DFT results

r2SCAN meta-GGA gives a neutral sulfur antisite on the vanadium site in SnVS4 (space group P21/c, No. 14) (pure-element reservoirs, 24-atom supercell) (remark: doubtful) a defect formation energy of 4.36 eV.

r2SCAN meta-GGA gives a neutral native oxygen interstitial in hafnium germanate (space group C2/c, No. 15) (pure-element reservoirs, 24-atom supercell) a defect formation energy of 2.47 eV.

r2SCAN meta-GGA gives a neutral hafnium monovacancy in V3Nb2HfN6 (space group P3m1, No. 156) (pure-element reservoirs, 48-atom supercell) a defect formation energy of 1.22 eV.

r2SCAN+rVV10 predicts that a neutral carbon monovacancy in V2CGe (space group R3m, No. 160) (pure-element reservoirs, 28-atom supercell) (remark: doubtful: it includes the strain energy of another functional's geometry) has a defect formation energy of 2.01 eV.

r2SCAN meta-GGA gives neutral oxygen in an interstitial position in MnSb4Se7 (space group C2/m, No. 12) (pure-element reservoirs, 36-atom supercell) (remark: not the ground state; doubtful) a defect formation energy of -0.98 eV.

SCAN+rVV10 gives a neutral tellurium monovacancy (site 3 of 3) in Cd6Pb2Se5Te3 (space group P1, No. 1) (pure-element reservoirs, 32-atom supercell) (remark: doubtful: it includes the strain energy of another functional's geometry) a defect formation energy of 2.37 eV.

DFT (PBEsol) gives neutral oxygen in an interstitial position in half-Heusler BiNiGd (pure-element reservoirs, 24-atom supercell) a defect formation energy of -1.68 eV.

HSE06 hybrid DFT predicts that neutral fluorine in an interstitial position in Nb4VO12 (space group P1, No. 1) (pure-element reservoirs, 34-atom supercell) (remark: doubtful: it includes the strain energy of another functional's geometry) has a defect formation energy of -0.64 eV.

rev-vdW-DF2 gives a neutral Al vacancy in LaIrAl (space group Pnma) (24-atom cell, from the pure elements) (remark: doubtful: it includes the strain energy of another functional's geometry) a defect formation energy of 2.25 eV.

r2SCAN meta-GGA gives a neutral Se vacancy (site 1 of 4) in Cd3SSe2 (space group P3m1) (36-atom cell, from the pure elements) a defect formation energy of 3.02 eV.

r2SCAN meta-GGA gives a neutral titanium antisite on the copper site in AlCuTi2 (space group Pmmm, No. 47) (pure-element reservoirs, 32-atom supercell) a defect formation energy of 0.54 eV.

r2SCAN+D3(BJ)-ATM predicts that a neutral In vacancy in Y5Ag2In (space group I4/mcm) (32-atom cell, from the pure elements) has a defect formation energy of 2.76 eV.

mBEEF predicts that a neutral O interstitial in Ti2WCu (space group P4/mmm) (32-atom cell, from the pure elements) (remark: doubtful: it includes the strain energy of another functional's geometry) has a defect formation energy of -3.69 eV.

PET-MAD-S 1.6 (machine-learned potential) predicts that a neutral Ca-on-Au antisite in BaCaAu2 (space group Fm-3m) (32-atom cell, from the pure elements) has a defect formation energy of 1.84 eV.

r2SCAN+D4 gives a neutral tellurium antisite on the cadmium site (site 3 of 4) in Zn2Cd2Se3Te (space group Pm, No. 6) (pure-element reservoirs, 32-atom supercell) (remark: doubtful: it includes the strain energy of another functional's geometry) a defect formation energy of 3.23 eV.

HSE06 hybrid DFT predicts that a neutral Pd vacancy in LaIrPdGa2 (space group P4/nmm) (30-atom cell, from the pure elements) (remark: doubtful: it includes the strain energy of another functional's geometry) has a defect formation energy of 1.54 eV.

r2SCAN meta-GGA gives a neutral native fluorine interstitial in silver(I) fluoride (space group P63/mmc, No. 194) (36-atom simulation cell, F-rich chemical potentials) a defect formation energy of -0.70 eV.

r2SCAN+SOC predicts that a neutral gold monovacancy (site 1 of 3) in Sn3AgAu4Sr2 (space group P-4m2, No. 115) (pure-element reservoirs, 30-atom supercell) (remark: doubtful: it includes the strain energy of another functional's geometry) has a defect formation energy of 0.74 eV.

PET-MAD-S 1.6 (machine-learned potential) gives a neutral native magnesium interstitial in AgMg2GeTe4 (space group I-42m, No. 121) (pure-element reservoirs, 32-atom supercell) a defect formation energy of -1.16 eV.

HSE06 hybrid DFT gives a neutral nickel antisite on the palladium site in NiPdHf2Si4 (space group Pm, No. 6) (pure-element reservoirs, 32-atom supercell) (remark: doubtful: it includes the strain energy of another functional's geometry) a defect formation energy of 0.42 eV.

BLYP gives a neutral phosphorus antisite on the manganese site in PdMnP (space group P31m, No. 157) (pure-element reservoirs, 27-atom supercell) (remark: doubtful: it includes the strain energy of another functional's geometry) a defect formation energy of 2.86 eV.

r2SCAN meta-GGA predicts that a neutral Y vacancy (next to 2 As, 3 Bi and 1 Sb) in Y6As2SbBi3 (space group P-1) (36-atom cell, from the pure elements) has a defect formation energy of 4.82 eV.

r2SCAN+rVV10 gives a neutral oxygen monovacancy (next to 1 Fe and 1 Ta) in lead iron tantalate (space group Amm2, No. 38) (pure-element reservoirs, 30-atom supercell) (remark: not the ground state; doubtful: it includes the strain energy of another functional's geometry) a defect formation energy of 4.60 eV.

SevenNet-l3i5 (machine-learned potential) predicts that a neutral iridium monovacancy (site 1 of 5) in Co7Ir5 (space group Pmm2, No. 25) (48-atom simulation cell, Ir-rich chemical potentials) has a defect formation energy of 1.63 eV.

DFT (PBEsol) predicts that a neutral gallium monovacancy in GaPdRhBa2 (space group P4/nmm, No. 129) (pure-element reservoirs, 30-atom supercell) has a defect formation energy of 2.29 eV.

r2SCAN meta-GGA predicts that a neutral arsenic monovacancy (site 8 of 8) in Al3In5As8 (space group Pm, No. 6) (pure-element reservoirs, 32-atom supercell) has a defect formation energy of 3.20 eV.

OFR2 predicts that a neutral Al-on-Pt antisite in Mo6PtAl (space group P-4m2) (32-atom cell, from the pure elements) (remark: doubtful: it includes the strain energy of another functional's geometry) has a defect formation energy of -0.48 eV.

MACE-MPA-0 (machine-learned potential) gives a neutral cobalt antisite on the selenium site in shandite-type Sn2Co3Se2 (pure-element reservoirs, 28-atom supercell) a defect formation energy of 2.30 eV.

r2SCAN+D3(BJ) predicts that a neutral zirconium antisite on the scandium site (site 1 of 2) in Cu5ZrSc4 (space group P4/mmm, No. 123) (pure-element reservoirs, 40-atom supercell) (remark: doubtful: it includes the strain energy of another functional's geometry) has a defect formation energy of 0.21 eV.

r2SCAN+rVV10 predicts that a neutral chromium monovacancy (site 2 of 2) in Mn3Cr3O8 (space group C2/m, No. 12) (pure-element reservoirs, 28-atom supercell) (remark: not the ground state; doubtful: it includes the strain energy of another functional's geometry) has a defect formation energy of 4.96 eV.

DFT (PBEsol) gives a neutral indium monovacancy in GaInPd2Ti2 (space group P-6m2, No. 187) (pure-element reservoirs, 36-atom supercell) a defect formation energy of 1.29 eV.

PET-OMat-S (machine-learned potential) predicts that a neutral copper monovacancy (site 2 of 3) in Cu4Sr2GeP3 (space group P-4m2, No. 115) (pure-element reservoirs, 40-atom supercell) has a defect formation energy of 0.86 eV.